Formula & Symmetry & Method & Near-Fermi-level density of states (DOS, window half-width ≈ 0.4 eV) [states/eV per atom] & Hill shear modulus [GPa] & Young's modulus E in the Hill approximation [GPa] & Poisson's ratio (Hill) \\
\hline
MoSe$_4$V & Pmma, #51 & rVV10 & 0.631 & 24.43 & 62.49 & 0.279 \\